At the PBEsol level, Ga$_4$TiO$_8$ (C2/m) shows an electron effective mass m* of 0.77 m0. At the PBEsol level, NaAgTa$_2$N$_4$ (P1) (at p = 2 GPa) shows an electron effective mass m* of 0.53 m0. According to rev-vdW-DF2, (pentafluorophenyl)silver(I) (Cmcm) (+1.12% shear, axes [001] and [100]) has an electron effective mass m* of 1.44 m0. According to r2SCAN, MgGeS$_3$ (Pnma) has an electron effective mass m* of 0.48 m0. At the PBEsol level, AgCa$_2$GaTe$_4$ (I$\bar{4}$2m) shows an electron effective mass m* of 0.18 m0. According to r2SCAN, beta-MgMoO4 (C2/m) has an electron effective mass m* of 3.38 m0. At the vdW-DF3-opt1 level, vacancy-ordered double perovskite cesium hexachloroplatinate(IV) shows an electron effective mass m* of 0.72 m0. According to vdW-DF3-opt2, magnesium thioindate (R$\bar{3}$m) has an electron effective mass m* of 0.16 m0. According to r2SCAN, ordered Mg$_{0.25}$Hg$_{0.25}$Zn$_{0.5}$Te$_{0.25}$Se$_{0.75}$ (Cm) (-3% equibiaxial strain in (001)) has an electron effective mass m* of 0.13 m0. According to HSE06, Al2SSe2 (Cc) (+1% uniaxial strain along [001]) has an electron effective mass m* of 0.26 m0. According to r2SCAN, Lu$_2$C$_2$N$_4$O (C2/c) (remark: doubtful) has an electron effective mass m* of 1.05 m0. According to LDA, Ge$_2$N$_2$O (Imm2) (+2% equibiaxial strain in (100)) has an electron effective mass m* of 0.36 m0. At the mTASK level, 2H-tungsten(IV) selenide (remark: doubtful) shows an electron effective mass m* of 0.55 m0. According to r2SCAN, Al4SnSe8 (R3m) (remark: doubtful: the gap is so narrow that the bands may be inverted) has an electron effective mass m* of 0.20 m0. At the LDA level, ordered W$_{0.75}$Mo$_{0.25}$S$_2$ (Imm2) (remark: doubtful) shows an electron effective mass m* of 0.51 m0. According to r2SCAN, strontium hexafluoroplumbate(IV) (R$\bar{3}$) (at the lattice parameters of BaPbF$_6$) has an electron effective mass m* of 0.73 m0. At the mBJ level, Sr$_2$Sc$_2$O$_5$ (P4/mmm) (-3% strain along [100], no Poisson relaxation) shows an electron effective mass m* of 0.86 m0. According to PBEsol, MgAl$_2$Se$_2$S$_2$ (P$\bar{4}$) has an electron effective mass m* of 0.39 m0. At the PBEsol level, In$_4$Al$_3$Sb$_4$As$_3$ (Imm2) (remark: doubtful: the gap is so narrow that the bands may be inverted) shows an electron effective mass m* of 0.03 m0. According to BEEF-vdW, carbon monoxide (Pnma) (at p = 2 GPa) has an electron effective mass m* of 1.32 m0. At the SCAN level, Al$_4$B$_3$P$_7$ (Imm2) (at the lattice parameters of Al$_4$B$_3$As$_7$) (remark: doubtful) shows an electron effective mass m* of 0.35 m0. At the PBEsol level, dicalcium stannate (Pbam) (+3% equibiaxial strain in (010)) shows an electron effective mass m* of 0.35 m0. According to AM05, Rb3TaSe4 (I-43m) has an electron effective mass m* of 0.89 m0. According to r2SCAN+D3(BJ), C$_{15}$H$_{10}$Se$_2$ (P$\bar{1}$) has an electron effective mass m* of 3.48 m0.